DFT results

## ZrSiC2 (P-4m2, tetragonal)
SevenNet-0 (machine-learned potential) results
remark: doubtful: it relaxed to a cell whose proportions differ from the given one's by over 8%
bulk elastic modulus: 129 GPa